DFT results

formula & symmetry & case & method & remark & result \\
\hline
Sr2FePdO6 & R-3 & - & r2SCAN+U & without scattering by electrons or spins; metallic, and in good metals electrons carry most of the heat; the lattice part leaves out scattering by electrons, so may be too high & lattice thermal conductivity along a at 300 K by the Boltzmann equation in r2SCAN+U 1.56 W/(m K); lattice thermal conductivity along b at 300 K by the Boltzmann equation in r2SCAN+U 1.56 W/(m K); lattice thermal conductivity along c at 300 K by the Boltzmann equation in r2SCAN+U 1.72 W/(m K); lattice thermal conductivity in its best direction at 300 K by the Boltzmann equation in r2SCAN+U 1.72 W/(m K); mean lattice thermal conductivity with one isotope of each element at 300 K by the Boltzmann equation in r2SCAN+U 1.62 W/(m K) \\
perovskite LaWN3 & - & temperature: 300 & PBEsol & - & lattice thermal conductivity along c at 300 K by the Boltzmann equation in PBEsol 6.30 W/(m K) \\
HgIn4Te3 & I-42m & - & r2SCAN+rVV10 & - & volume 37.3 Å³/atom \\
calcite-type InBO3 & R-3c & - & r2SCAN with the gap of HSE06, with independent particles & - & film's extinction coefficient k at 633 nm 0.00; film's refractive index n at 633 nm 1.81 \\
TlMn2Cl6 & P-31m & - & Boltzmann equation in r2SCAN+U+rVV10 & without scattering by electrons or spins; metallic, and in good metals electrons carry most of the heat; the lattice part leaves out scattering by electrons, so may be too high & lattice thermal conductivity in its worst direction at 300 K by the Boltzmann equation in r2SCAN+U 0.71 W/(m K); ratio of the best direction's lattice thermal conductivity to the worst's at 300 K by the Boltzmann equation in r2SCAN+U 1.39; mean lattice thermal conductivity in r2SCAN+U with dispersion forces at 300 K 0.895 W/(m K) \\
YTaCo4B4 & P4/mmm & - & PBEsol & - & volume 10.4 Å³/atom \\
kesterite-type Cu2ZnSnSe4 & - & - & Boltzmann equation in r2SCAN & - & share of the lattice thermal conductivity that is tunnelling between modes at 300 K by the Boltzmann equation in r2SCAN 2.00 %; mean width of the phonons, as a share of their frequency, at 300 K by the Boltzmann equation in r2SCAN 2.60 % \\
Ho2InTe & Fm-3m & - & r2SCAN+rVV10 & 4f levels left out & computed band gap 0.00 eV \\